Q: What does ωB97M-V//ωB97X-D3(BJ) give for the gas-phase reaction e + RuF(CO)₄ → Ru(CO)₄ + F⁺ + 2e (remark: not checked against measurements)?
A: The thermochemical threshold Eth(0 K) is 21.02 eV.

Q: What does B2GP-PLYP-D3(BJ)//ωB97X-D3(BJ) give for the gas-phase dissociative electron attachment e⁻ + Te(NH2)(NEtMe) → Te(NH2) + NEtMe⁻ (remark: not checked against measurements)?
A: The thermochemical threshold Eth(0 K) is 1.28 eV.

Q: What does ωB97M-V//ωB97X-D3(BJ) give for the gas-phase dissociative ionization e⁻ + SiMe2(OEt)2 → SiMe2(OEt) + OEt⁺ (rearranged) + 2 e⁻ (remark: not checked against measurements)?
A: The thermochemical threshold Eth(0 K) is 11.48 eV.

Task: estimate the ωB97M-V//ωB97X-D3(BJ) result for the gas-phase dissociative ionization e⁻ + MoO2Cl2(NMe3) → MoOCl2(NMe3)⁺ + O + 2 e⁻ (remark: not checked against measurements).
Answer: thermochemical threshold Eth(0 K) 12.43 eV

Q: What does PBE0-D3(BJ)//ωB97X-D3(BJ) give for the gas-phase dissociative ionization e⁻ + ZnCl(OPh) → Zn(OPh) + Cl⁺ + 2 e⁻ (remark: not checked against measurements)?
A: The thermochemical threshold Eth(0 K) is 17.35 eV.

Q: What does r²SCAN-D4//ωB97X-D3(BJ) give for Cl atom elimination from NbCl₄ upon gas-phase electron capture to leave the NbCl₃⁻ anion (remark: not checked against measurements)?
A: The thermochemical threshold Eth(0 K) is 2.23 eV.

Q: What does B2GP-PLYP-D3(BJ)//ωB97X-D3(BJ) give for the gas-phase dissociative ionization e⁻ + OsCl3 → OsCl2 + Cl⁺ + 2 e⁻ (remark: not checked against measurements)?
A: The thermochemical threshold Eth(0 K) is 16.01 eV.

Task: estimate the B2GP-PLYP-D3(BJ)//ωB97X-D3(BJ) result for the gas-phase ion-pair formation e⁻ + GaH2(NMe2) → GaH(NMe2)⁺ + H⁻ + e⁻ (remark: not checked against measurements).
Answer: thermochemical threshold Eth(0 K) 9.41 eV

Q: What does PBE0-D3(BJ)//ωB97X-D3(BJ) give for the gas-phase ion-pair formation e⁻ + Se(iPr)2 → Se(iPr)⁻ + iPr⁺ + e⁻ (remark: not checked against measurements)?
A: The thermochemical threshold Eth(0 K) is 8.04 eV.

Q: What does CCSD(T)//ωB97X-D3(BJ) give for the gas-phase dissociative ionization e⁻ + TiCpMe → TiCp + CH3⁺ + 2 e⁻ (remark: not checked against measurements; a ground state's spin is unsure)?
A: The thermochemical threshold Eth(0 K) is 12.86 eV.

Q: What does ωB97M-V//ωB97X-D3(BJ) give for the gas-phase dissociative electron attachment e⁻ + HfCl2(OMe)2 → HfCl2(OMe) + OCH3⁻ (remark: not checked against measurements)?
A: The thermochemical threshold Eth(0 K) is 3.77 eV.

Q: What does PBE0-D3(BJ)//ωB97X-D3(BJ) give for the gas-phase ion-pair formation e⁻ + AlFI → AlI⁺ + F⁻ + e⁻ (remark: not checked against measurements)?
A: The thermochemical threshold Eth(0 K) is 10.08 eV.

Task: estimate the ωB97M-V//ωB97X-D3(BJ) result for the gas-phase dissociative ionization e⁻ + SH(NEt2) → S(NEt2) + H⁺ + 2 e⁻ (remark: not checked against measurements).
Answer: thermochemical threshold Eth(0 K) 16.35 eV

Task: estimate the ωB97M-V//ωB97X-D3(BJ) result for the gas-phase dissociative ionization e⁻ + AlMe2Br → AlMeBr + CH3⁺ + 2 e⁻ (remark: not checked against measurements).
Answer: thermochemical threshold Eth(0 K) 13.34 eV

Task: estimate the r²SCAN-D4//ωB97X-D3(BJ) result for the gas-phase dissociative electron attachment e⁻ + SH(NEtMe) → SH⁻ + NEtMe (remark: not checked against measurements).
Answer: thermochemical threshold Eth(0 K) 0.04 eV

Task: estimate the r²SCAN-D4//ωB97X-D3(BJ) result for Cl atom elimination from TaCl₃(NH₂) upon gas-phase electron capture to leave the TaCl₂(NH₂)⁻ anion (remark: not checked against measurements; a ground state's spin is unsure).
Answer: thermochemical threshold Eth(0 K) 3.78 eV

Q: What does PBE0-D3(BJ)//ωB97X-D3(BJ) give for dissociative ionization of gas-phase TaOBr₂ by electron impact to give TaBr₂⁺ + O + 2e⁻ (remark: not checked against measurements)?
A: The thermochemical threshold Eth(0 K) is 15.50 eV.

Task: estimate the PBE0-D3(BJ)//ωB97X-D3(BJ) result for O atom elimination from GeOCl₂ upon gas-phase electron capture to leave the GeCl₂⁻ anion (remark: not checked against measurements).
Answer: thermochemical threshold Eth(0 K) 1.71 eV

Q: What does PBE0-D3(BJ)//ωB97X-D3(BJ) give for the gas-phase dissociative electron attachment e⁻ + In(C5Me5)Me2 → In(C5Me5)Me⁻ (rearranged) + CH3 (remark: not checked against measurements; a structure keeps a stray imaginary mode)?
A: The thermochemical threshold Eth(0 K) is 0.78 eV.

Q: What does r²SCAN-D4//ωB97X-D3(BJ) give for the gas-phase dissociative electron attachment e⁻ + Te(SiMe3)Cl → TeCl + SiMe3⁻ (remark: not checked against measurements)?
A: The thermochemical threshold Eth(0 K) is 2.03 eV.

Task: estimate the r²SCAN-D4//ωB97X-D3(BJ) result for the gas-phase ion-pair formation e⁻ + Si(NH2)(OMe) → Si(NH2)⁺ + OCH3⁻ + e⁻ (remark: not checked against measurements).
Answer: thermochemical threshold Eth(0 K) 9.97 eV

Task: estimate the r²SCAN-D4//ωB97X-D3(BJ) result for the gas-phase dissociative electron attachment e⁻ + SeH(NHMe) → SeH + NHMe⁻ (remark: not checked against measurements).
Answer: thermochemical threshold Eth(0 K) 1.76 eV

Q: What does ωB97M-V//ωB97X-D3(BJ) give for the gas-phase dissociative ionization e⁻ + GaMe(NCO) → Ga(NCO) + CH3⁺ + 2 e⁻ (remark: not checked against measurements)?
A: The thermochemical threshold Eth(0 K) is 10.61 eV.

Q: What does ωB97M-V//ωB97X-D3(BJ) give for the gas-phase dissociative electron attachment e⁻ + SiMe2(SMe) → SiMe2⁻ + SMe (remark: not checked against measurements)?
A: The thermochemical threshold Eth(0 K) is 2.24 eV.